DFT results

Formula & Space group & Case & Method & Remark & Result \\
\hline
GaAl7As4Sb4 & R3m & neutral V(As) (site 1 of 4), 48-site supercell & HSE06 hybrid DFT & doubtful: the run may have ended in a false, metastable or unconverged electronic or spin state & calculated E_LUMO − E_HOMO 0.000 eV; M_tot per cell 0.500 Bohr magnetons; largest atomic spin magnetic moment 0.063 Bohr magnetons \\
HfZr2 & P6/mmm & (10-10) slab, 8.6 Å thick film & HSE12s+SOC & - & work function Φ 3.18 eV \\
CaPd2SiP & I4mm & - & r2SCAN meta-GGA & - & electronic density of states near the Fermi level (within about 0.2 eV) 0.411 states/eV per atom; Hill shear modulus 47.14 GPa; polycrystalline Young's modulus (Hill) 125.1 GPa; second-order elastic constant C11 188.4 GPa; second-order elastic constant C12 60.43 GPa; second-order elastic constant C13 99.99 GPa \\
La2AuZnSi2 & P-6m2 & (11-20) slab, 8.5 Å thick film & PET-OMAD-S (machine-learned potential) & - & surface formation energy 1.11 J m⁻² \\